Computed values

Compound  Symmetry  Method  Result  experiment
SnCa2Sr2Se5  C2, no. 5  r2SCAN  crystallographic density Dx 4.47 g/cc; decomposition energy ΔEd (compound minus competing phases) 32 meV per atom; energy of cohesion 4.30 eV atom⁻¹  -
Ba2SrSi  I-4  r2SCAN  crystallographic density Dx 3.92 g/cc; energy of cohesion 2.88 eV atom⁻¹; electronic density of states at the Fermi level N(EF) 0.338 per eV per atom  -
KGe3P  P3m1, no. 156  r2SCAN  crystallographic density Dx 3.84 g/cc; decomposition energy ΔEd (compound minus competing phases) 99 meV per atom; energy of cohesion 3.32 eV atom⁻¹  -
orthorhombic SnCa2  -  r2SCAN+rVV10  crystallographic density Dx 3.51 g/cc; decomposition energy ΔEd (compound minus competing phases) -65 meV per atom; energy of cohesion 3.41 eV atom⁻¹  density 3.47 g/cm³ (single crystal, 273 K)
SnBrF3  P4/mmm, no. 123  rev-vdW-DF2  crystallographic density Dx 3.91 g/cc  -
MgLi2Ge3  I41/amd, no. 141  r2SCAN  crystallographic density Dx 4.20 g/cc; decomposition energy ΔEd (compound minus competing phases) 118 meV per atom; energy of cohesion 2.92 eV atom⁻¹; electronic density of states at the Fermi level N(EF) 0.25 per eV per atom  -
ReScCaH6  F-43m, no. 216  r2SCAN  crystallographic density Dx 5.47 g/cc; decomposition energy ΔEd (compound minus competing phases) -60 meV per atom  -
AuLuO2  R-3m, no. 166  r2SCAN  crystallographic density Dx 10.74 g/cc; decomposition energy ΔEd (compound minus competing phases) 58 meV per atom; energy of cohesion 5.78 eV atom⁻¹  -
Ta2HfC2  R-3m, no. 166  r2SCAN  crystallographic density Dx 14.13 g/cc; decomposition energy ΔEd (compound minus competing phases) -4 meV per atom; energy of cohesion 8.36 eV atom⁻¹; electronic density of states at the Fermi level N(EF) 0.18 per eV per atom  -
GeSi2O6  P21/c, no. 14  r2SCAN  crystallographic density Dx 3.19 g/cc; decomposition energy ΔEd (compound minus competing phases) 27 meV per atom; energy of cohesion 5.96 eV atom⁻¹  -
Li6PCl3  C2/m, no. 12  r2SCAN  crystallographic density Dx 1.55 g/cc; energy of cohesion 3.18 eV atom⁻¹  -
spinel Sc2CdSe4  -  r2SCAN+rVV10  crystallographic density Dx 4.86 g/cc; decomposition energy ΔEd (compound minus competing phases) -3 meV per atom; energy of cohesion 4.56 eV atom⁻¹  -
Mo3Ba2As3  P-6m2, no. 187  r2SCAN+rVV10  crystallographic density Dx 6.83 g/cc; decomposition energy ΔEd (compound minus competing phases) -57 meV per atom; energy of cohesion 4.76 eV atom⁻¹; electronic density of states at the Fermi level N(EF) 0.12 per eV per atom  -
Zr2Ta5In  P4/mmm  PBEsol  crystallographic density Dx 13.00 g/cc; electronic density of states at the Fermi level N(EF) 1.21 per eV per atom  -
TeO2  P-421m, no. 113  PBEsol  crystallographic density Dx 5.19 g/cc  TeO2 (paratellurite, P41212): density 6 g/cm³ (293 K)
Li2Ge2Br3Cl3  R3, no. 146  r2SCAN  crystallographic density Dx 3.05 g/cc; decomposition energy ΔEd (compound minus competing phases) 43 meV per atom; energy of cohesion 3.07 eV atom⁻¹  -